Calculated properties

hexagonal YPdAl [P-62m, no. 189], on the lattice of YNiAl
functional: DFT (PBEsol)
mean distance to the nearest neighbour: 2.666 Å
mean distance from the Pd site to its first shell of neighbours: 2.718 Å

RuCoPtSi6 [P3m1], +0.75% shear strain between [1-100] and [0001]
functional: DFT (PBEsol)
mean distance to the nearest neighbour: 2.345 Å
shortest distance from Co to its first shell of neighbours: 2.235 Å
longest distance from Co to its first shell of neighbours: 2.371 Å

tetragonal Sr2TiSnO6 [P4/mmm, no. 123], on the lattice of Sr2ZrSnO6
functional: DFT (PBEsol)
mean distance to the nearest neighbour: 2.180 Å
mean distance from the Ti site to its 6 nearest neighbours: 2.022 Å

rhombohedral LuYAl2O6 [R32, no. 155], +2% biaxial strain in the (0001) plane, other dimensions held
functional: DFT (PBE)
mean distance to the nearest neighbour: 1.993 Å
shortest distance from Lu to its first shell of neighbours: 2.208 Å
longest distance from Lu to its first shell of neighbours: 2.208 Å

SrPbF4 [R-3m], +2% biaxial strain in the (0001) plane, other dimensions held
functional: DFT (PBE)
mean distance to the nearest neighbour: 2.575 Å
shortest distance from Sr to its first shell of neighbours: 2.546 Å
longest distance from Sr to its first shell of neighbours: 2.603 Å

hexagonal K5AgSe3 [P-62m, no. 189], +1.5% biaxial strain in the (0001) plane, other dimensions held
functional: DFT (PBEsol)
mean distance to the nearest neighbour: 2.975 Å
shortest distance from Ag to its first shell of neighbours: 2.602 Å
longest distance from Ag to its first shell of neighbours: 2.602 Å

monoclinic Ge2CO6 [C2, no. 5], on the lattice of Si2CO6
functional: DFT (PBEsol)
mean distance to the nearest neighbour: 1.536 Å
mean distance from the Ge site to its 4 nearest neighbours: 1.749 Å

monoclinic ordered Hf0.25Ti0.75O2 [Pm, no. 6], +2% biaxial strain in the (001) plane, other dimensions held
functional: DFT (PBEsol)
mean distance to the nearest neighbour: 1.880 Å
shortest distance from Hf to its first shell of neighbours: 1.948 Å
longest distance from Hf to its first shell of neighbours: 2.120 Å

InCuNiSn [F-43m], on the lattice of AuCuNiSn
functional: DFT (PBEsol)
mean distance to the nearest neighbour: 2.698 Å
mean distance from the In site to its 8 nearest neighbours: 2.698 Å

trigonal ordered Hg0.5Zn0.5S0.5Se0.5 [P3m1, no. 156], -4.5% biaxial strain in the (0001) plane, other dimensions held
functional: DFT (PBE)
mean distance to the nearest neighbour: 2.412 Å
shortest distance from Zn to its first shell of neighbours: 2.292 Å
longest distance from Zn to its first shell of neighbours: 2.429 Å

rhombohedral ordered NiGe0.25Si0.75 [R3, no. 146], +1% biaxial strain in the (0001) plane, other dimensions held
functional: DFT (PBEsol)
mean distance to the nearest neighbour: 2.372 Å
shortest distance from Ni to its first shell of neighbours: 2.357 Å
longest distance from Ni to its first shell of neighbours: 2.862 Å

orthorhombic NaCuH2S2 [Pccm, no. 49], +1% biaxial strain in the (010) plane, other dimensions held
functional: DFT (r2SCAN)
mean distance to the nearest neighbour: 1.764 Å
shortest distance from S to its first shell of neighbours: 1.352 Å
longest distance from S to its first shell of neighbours: 1.352 Å

orthorhombic ordered CsSnBr1.5I1.5 [Pmmm, no. 47], +1.5% biaxial strain in the (001) plane, other dimensions held
functional: DFT (PBE)
mean distance to the nearest neighbour: 3.297 Å
shortest distance from Cs to its first shell of neighbours: 4.246 Å
longest distance from Cs to its first shell of neighbours: 4.545 Å

trigonal InBNP [P3m1, no. 156], on the lattice of GaBNP
functional: DFT (PBEsol)
mean distance to the nearest neighbour: 1.741 Å
mean distance from the In site to its 3 nearest neighbours: 2.045 Å

monoclinic ordered MoReS2.5Se1.5 [Pm, no. 6], +1.6% uniaxial strain along [010], other dimensions held
functional: PBE+D3(BJ)
mean distance to the nearest neighbour: 2.424 Å
shortest distance from Mo to its first shell of neighbours: 2.386 Å
longest distance from Mo to its first shell of neighbours: 2.574 Å

hexagonal CsW3O9 [P6/mmm, no. 191], +1% uniaxial strain along [0001], other dimensions held
functional: DFT (PBEsol)
mean distance to the nearest neighbour: 2.031 Å
shortest distance from Cs to its first shell of neighbours: 3.342 Å
longest distance from Cs to its first shell of neighbours: 4.185 Å

monoclinic Co2GeS2Se [P21, no. 4], +2.4% biaxial strain in the (010) plane, other dimensions held
functional: DFT (PBEsol)
mean distance to the nearest neighbour: 2.279 Å
shortest distance from Se to its first shell of neighbours: 2.372 Å
longest distance from Se to its first shell of neighbours: 2.421 Å

hexagonal MoSeTe [P63mc, no. 186], +1.5% biaxial strain in the (0001) plane, other dimensions held
functional: rev-vdW-DF2
mean distance to the nearest neighbour: 2.623 Å
shortest distance from Se to its first shell of neighbours: 2.566 Å
longest distance from Se to its first shell of neighbours: 2.566 Å

rhombohedral ordered In0.5Al0.5As0.5Sb0.5 [R3m, no. 160], on the lattice of GaAlAsSb
functional: DFT (PBEsol)
mean distance to the nearest neighbour: 2.516 Å
mean distance from the In site to its 4 nearest neighbours: 2.634 Å

GeBiInTe4, sheet
functional: DFT (PBEsol)
mean distance to the nearest neighbour: 2.929 Å
height between the outermost atoms: 10.72 Å
lattice constant a: 4.231 Å
mean distance from the In site to its 6 nearest neighbours: 2.985 Å

trigonal Ge2InGaTe5 [P3m1, no. 156], +2% biaxial strain in the (0001) plane, other dimensions held
functional: rev-vdW-DF2
mean distance to the nearest neighbour: 2.915 Å
shortest distance from Ge to its first shell of neighbours: 2.934 Å
longest distance from Ge to its first shell of neighbours: 3.051 Å

orthorhombic CsCu2Cl3 [Cmcm, no. 63], on the lattice of CsCu2Br3
functional: DFT (PBE)
mean distance to the nearest neighbour: 2.552 Å
mean distance from the Cl site to its first shell of neighbours: 2.428 Å

Sr3WO6 [R-3], on the lattice of Ca3WO6
functional: DFT (r2SCAN)
mean distance to the nearest neighbour: 2.028 Å
mean distance from the Sr site to its 6 nearest neighbours: 2.382 Å

tetragonal ZrOS [P4/nmm], +1.5% biaxial strain in the (001) plane, other dimensions held
functional: DFT (PBE)
mean distance to the nearest neighbour: 2.398 Å
shortest distance from Zr to its first shell of neighbours: 2.218 Å
longest distance from Zr to its first shell of neighbours: 2.218 Å